Calculated properties

GdSI (No. 59), temperature: 300 K; r2SCAN+rVV10; median mean free path of heat-carrying phonons: 8.7 nm; median phonon group velocity (heat-carrying modes): 1.5 km/s; median heat-carrier lifetime: 6.7 ps
Cu4HfTe4 (I-42m); r2SCAN and r2SCAN+rVV10; static dielectric constant κ: 10.4
CsLiBr2 (P4/nmm), electrons; r2SCAN + spin-orbit coupling; absolute Seebeck coefficient S(T = 300 K) at doping level N = 1e+18 cm⁻³: -364 μV/K; absolute Seebeck coefficient S(T = 300 K) at doping level N = 1e+19 cm⁻³: -177 μV/K; absolute Seebeck coefficient S(T = 300 K) at doping level N = 1e+20 cm⁻³: -51 μV/K
Y6PdBr10 (No. 2); HSE06 + spin-orbit coupling; Seebeck coefficient α at 600 K without doping: -295 μV/K; Seebeck coefficient α at 900 K without doping: -277 μV/K
6H-CdI2 (No. 164), temperature: 300 K; r2SCAN+rVV10; phonon frequency below which 50% of the heat is carried: 29 cm-1; phonon frequency below which 90% of the heat is carried: 64 cm-1
half-Heusler ZrNiSn, temperature: 300 K; r²SCAN; cutoff frequency for 50% of the phonon heat transport in 100 nm grains: 110 cm-1; cutoff frequency for 90% of the phonon heat transport in 100 nm grains: 180 cm-1
PtP2O6F2 (P-3), electrons; r2SCAN + spin-orbit coupling (remark: The electrons are so heavy that they may hop rather than move in bands, which the calculation assumes); largest ratio of power factor to scattering time at 300 K: 10 ×10¹⁰ W/(m K² s); largest ratio of power factor to scattering time at 600 K: 9.2 ×10¹⁰ W/(m K² s); largest ratio of power factor to scattering time at 900 K: 7.7 ×10¹⁰ W/(m K² s)
M'-type GdTaO4; PBEsol; strongest infrared line wavenumber: 639 cm-1; infrared intensity IIR of the strongest IR-active phonon: 1210 km/mol; ΣI_IR: 6151 km/mol; highest longitudinal-optic (LO) polar mode frequency: 810 cm-1